Calculated properties

5-layer stack of MoS2 in AbA BcB AbA BcB CbC stacking, stacking listed bottom to top, anions in uppercase
functional: rev-vdW-DF2
remark: not checked against measurements
spacing between the facing atomic planes of layers 1 and 2 (from the bottom): 3.018 Å
spacing between the facing atomic planes of layers 2 and 3 (from the bottom): 3.017 Å
spacing between the facing atomic planes of layers 3 and 4 (from the bottom): 3.017 Å
spacing between the facing atomic planes of layers 4 and 5 (from the bottom): 3.041 Å

a 5-layer stack of WS2 in AbA BcB CaC AbA CaC stacking, sites lettered from the bottom, anions in capitals
functional: LDA
remark: not checked against measurements
spacing between the facing atomic planes of layers 1 and 2 (from the bottom): 2.936 Å
spacing between the facing atomic planes of layers 2 and 3 (from the bottom): 2.942 Å
spacing between the facing atomic planes of layers 3 and 4 (from the bottom): 2.942 Å
spacing between the facing atomic planes of layers 4 and 5 (from the bottom): 2.936 Å